With DFT-r2SCAN, we obtain for PtFe$_{2}$ (I4$_{1}$/amd) a net magnetization of 2.12 μB per atom.
Calculations on LuLiRb$_{2}$F$_{6}$ (Fm-3m) with DFT-r2SCAN yield a crystal density of 5.11 g cm⁻³ and a cohesive energy of the solid of 4.86 eV atom⁻¹.